Q: What does r2SCAN give for tetragonal SrCa3Hf2Sn2O12 [P-4] (remark: doubtful: it includes the strain energy of another functional's geometry)?
A: The energy of mixing from Sr2HfSnO6 and Ca2HfSnO6 in the I4/m structure is 3.358 meV/atom.